Computed values

[ωB97M-V//ωB97X-D3(BJ)] gaseous Rh(CO), name: carbonylrhodium: proportion of Rh 5s character in the extra electron's orbital in the optimised anion structure = 52 %, proportion of Rh 4d character in the extra electron's orbital in the optimised anion structure = 43 %, RMS radius of the excess-electron orbital in the relaxed anion = 1.9 Å